First-principles data

TaPbPCl, atomically thin sheet by PBEsol => average DOS within approximately ±0.2 eV of the Fermi level 0.318 states/eV per atom
Lu3InS4 (space group Pm-3m, cubic) by PBE => bulk modulus 81 GPa
Sb4SeTe5 (space group Cm), at 1 GPa by r²SCAN+D3(BJ) => lattice parameter a 15.11 Å, b 4.187 Å, length of lattice vector c 9.814 Å, D_calc 6.466 g/cm^3, average nearest-neighbor distance 2.810 Å, shortest center-to-vertex distance in the Sb coordination polyhedron 2.624 Å
TcN (space group F-43m, cubic) by PET-MAD-S 1.6 (machine-learned potential) => V/N 12 Å3/atom
Hf3Ta3Al6C10 (space group P-3m1) by PBE => calculated VBM–CBM gap 0.0 eV
LaFeS3 (space group R3m, rhombohedral), at 6 GPa by LAK => largest on-site spin moment 3.274 Bohr magnetons
BaSrCu2O4 (space group Amm2, orthorhombic) by revTPSS => average DOS within approximately ±0.2 eV of the Fermi level 0.178 states/eV per atom
NaCu3Ru2S6 (space group C2/m, monoclinic), under +3.38% shear between [100] and [010] by PBE => average nearest-neighbor distance 2.237 Å, shortest center-to-vertex distance in the Na coordination polyhedron 2.801 Å, longest Na–neighbour distance in the first coordination sphere 2.900 Å
In2AlAs3 (space group I-4m2, tetragonal) by GW (G0W0@PBE) => calculated min. direct gap 0.940 eV
ordered Sn0.25Ge0.75 (space group P6_3mc, hexagonal), ε_[0001] = +3%, uniaxial by r2SCAN => average lateral strain -0.453 %
ordered Al0.5In0.5N (space group R3m, rhombohedral) by PBEsol => V/N 13 Å3/atom
TiV (space group P-6m2) by MS2 => heat of formation 0.2 eV/atom
RuRh (space group R-3m, rhombohedral) by PBE => heat of formation 0.1 eV/atom
PtCuAl2 (space group P-3m1, trigonal) by r2SCAN => average DOS within approximately ±0.2 eV of the Fermi level 0.383 states/eV per atom, Fermi velocity averaged over the Fermi surface 8.995 10⁵ m/s
HfN (space group P6_3/mmc, hexagonal), -3% isotropic strain within the (0001) plane by r2SCAN (remark: doubtful) => Fermi velocity averaged over the Fermi surface 5.374 10⁵ m/s
Au2AgInSn4 (space group P2/m) by PBEsol => average DOS within approximately ±0.2 eV of the Fermi level 0.429 states/eV per atom